First-principles data

formula, symmetry, case, method, result
Cd₂Mg₂S₃Se, "Pmm2, No. 25", at 3 GPa, LDA, volume per atom 23.1 Å³ per atom
LuInO₂F₂, "Pc, No. 7", -, r²SCAN, mass per unit volume 7.664 g cm⁻³; average nearest-neighbor distance ⟨d_NN⟩ 2.166 Å; unit cell dimension a 5.335 Å; b 5.380 Å; lattice parameter c 5.493 Å; lattice angle β of the conventional cell 98.56 degrees